Simulation summary

Crystal	Space group	Method	Remark	Elastic Debye temperature [K]
Pb$_{3}$S$_{2}$Se	P2$_{1}$/m	PBEsol	doubtful: it relaxed to a cell whose proportions differ from the given one's by over 8%	218.9